{"compound": "AcPt₂Sn", "space_group": "Pmma, orthorhombic", "method": "r2SCAN+rVV10", "volume [Å³/atom]": 23}
{"compound": "B₂CaHfO₆", "space_group": "R3̄, rhombohedral", "method": "DFT-r2SCAN", "volume [Å³/atom]": 11}
{"compound": "B₂Pt₃Th", "space_group": "P6/mmm, hexagonal", "method": "r2SCAN+rVV10", "volume [Å³/atom]": 15}
{"compound": "CsCu2Se2", "space_group": "I4/mmm", "method": "DFT-PBE", "volume [Å³/atom]": 25}
{"compound": "Gd3Sc3Pd2Ge", "space_group": "P-62m", "method": "DFT-PBE", "volume [Å³/atom]": 24}
{"compound": "Sb₃SiSr₄Zn₂", "space_group": "Cm, monoclinic", "method": "DFT-PBEsol", "volume [Å³/atom]": 30}
{"compound": "Au₄BaCa₃", "space_group": "P2/c, monoclinic", "method": "DFT-PBE", "volume [Å³/atom]": 28}
{"compound": "BaNiSn₂", "space_group": "Cmcm, orthorhombic", "method": "DFT-r2SCAN", "volume [Å³/atom]": 26}
{"compound": "Al₃B₂LiO₈", "space_group": "Pmc2₁, orthorhombic", "method": "DFT-r2SCAN", "volume [Å³/atom]": 8}
{"compound": "LaN₂Zr", "space_group": "I4₁/amd, tetragonal", "method": "DFT-r2SCAN", "volume [Å³/atom]": 15}
{"compound": "BiBr₄Cl₂Sb", "space_group": "C2, monoclinic", "method": "optB86b-vdW", "volume [Å³/atom]": 33}
{"compound": "Sc3RuOs2P3", "space_group": "Amm2", "method": "DFT-r2SCAN", "volume [Å³/atom]": 15}